Simulation summary

K2O3Pb(11-20) surface (space group P6_3/mcm) / DFT-r2SCAN (remark: with the H2O and NH3 split) / H2O adsorption energy minus NH3 adsorption energy on a metal/metalloid cation: -0.59 eV
perovskite O3VY(121) surface (space group Pnma) / r2SCAN+U (remark: with the H2O split) / H2O adsorption energy minus NH3 adsorption energy on a metal/metalloid cation: -0.49 eV
Co2O6Sr3(010) surface (space group C2/c), on: cation / r2SCAN+U (remark: with the H2O and NH3 split) / H2O adsorption energy minus NH3 adsorption energy on a metal/metalloid cation: -0.87 eV
rock-salt NiO(110) surface, on: cation / r2SCAN+U (remark: with the H2O and NH3 split) / H2O adsorption energy minus NH3 adsorption energy on a metal/metalloid cation: -0.21 eV
In3O6V(111) surface (space group Ia-3), on: cation / r2SCAN+U (remark: with the H2O and NH3 split) / H2O adsorption energy minus NH3 adsorption energy on a metal/metalloid cation: 0.45 eV
La2O7Sn2(001) surface (space group P-1) / DFT-r2SCAN (remark: with the H2O and NH3 split) / H2O adsorption energy minus NH3 adsorption energy on a metal/metalloid cation: -0.39 eV
Sr3Ga3TaSi2O14 (space group P321), (10-10) surface / DFT-r2SCAN (remark: with the H2O and NH3 split) / H2O adsorption energy minus NH3 adsorption energy on a metal/metalloid cation: -0.45 eV